When a B atom (bonded to 4 H and B; 2.5 Å above the adsorbate-free surface's top heavy atom) of intact adsorbed B2H6 on fluorinated monoclinic HfO2(001), with 7.6 bridging F per nm² (coverage 0.95 per nm²) is calculated with HSE06 ΔSCF on r2SCAN+rVV10 geometries (remark: its lab check passed, but had no case like this; one of several forms of this termination; the surface is metastable, as it has a lower form; at best metastable, as a reacted form is lower), the B 1s core ionization energy (relative to the vacuum level of the surface with no adsorbate, calibrated using one experimental peak) is 196.01 eV.
We ran RPBE ΔSCF on r2SCAN+rVV10 geometries on a B atom (in B2H5; bonded to 3 H and B, and to Ti of the surface) of the adsorbed product of the step B2H6 → H* + B2H5* (B2H6 dissociates at its B-H bond) on clean TiN(100) slab (coverage 0.86 per nm²) (remark: its lab check passed, but had no case like this; the product may have lower forms) and found that its B 1s core-level binding energy relative to E_F (calibrated against one experimental peak) is 189.73 eV.
We ran PBEsol ΔSCF on r2SCAN+rVV10 geometries on a B atom (bonded to 3 F, and to O of the surface) of intact adsorbed BF3 on clean monoclinic ZrO₂(1̄11) surface (coverage 0.75 per nm²) (remark: its lab check passed, but had no case like this) and found that its B 1s core ionization energy (relative to the vacuum level of the surface with no adsorbate, calibrated using one experimental peak) is 198.89 eV.